Computed values

compound	space group	method	ρ(300 K) for 8 nm × 8 nm wire [micro-ohm cm]
NiZnSb	F$\bar{4}$3m	PBEsol	17.1
SrPt$_{3}$AlSi	P$\bar{6}$m2	PBEsol	12.1
KCa$_{2}$Cu$_{2}$	P$\bar{6}$m2	PBEsol	21.4
CrB-type VB	Cmcm	PBEsol	20.6
LiPt	P$\bar{6}$m2	PBEsol	7.8
Ti$_{2}$SnC	R3m	PBEsol	19.0
PtThTe	P4/nmm	PBEsol	43.7
LaAlSi$_{2}$	P$\bar{3}$m1	PBEsol	34.7
CrB-type YGe	Cmcm	PBEsol	18.5
B11 TiAg	-	PBEsol	17.5
TcRh$_{2}$	R$\bar{3}$m	PBEsol	13.0
Ir2P	Fm-3m	PBEsol	13.3